First-principles data

Within PBEsol, InHfZr2N4 (space group #10) is found to have an average nearest-neighbor distance at the 6-coordinate In site of 2.284 angstrom.
YIn2AlN4 (space group C2/m) was studied in r²SCAN, where its average nearest-neighbor distance at the 6-coordinate In site equals 2.341 angstrom.
LuInCl2Br4 (space group C2) was studied in HSE06+D3, where its average nearest-neighbor distance at the 6-coordinate In site equals 2.640 angstrom.
Within r²SCAN, In6S2Te7 (space group C2/m) is found to have an average nearest-neighbor distance at the 6-coordinate In site of 2.973 angstrom.
InHf5N4 (space group #12) was studied in r²SCAN, where its average nearest-neighbor distance at the 6-coordinate In site equals 2.281 angstrom.
ordered Ga0.4In0.6N (space group #12) was studied in HSE06, where its average nearest-neighbor distance at the 6-coordinate In site equals 2.286 angstrom.
Ca2IrInO6 (space group #12) was studied in r²SCAN, where its average nearest-neighbor distance at the 6-coordinate In site equals 2.147 angstrom.
NaInCr2O8 (space group #12) was studied in HSE06, where its average nearest-neighbor distance at the 6-coordinate In site equals 2.150 angstrom.
Within r²SCAN, La6In3PSe2 (space group #12) is found to have an average nearest-neighbor distance at the 6-coordinate In site of 3.275 angstrom.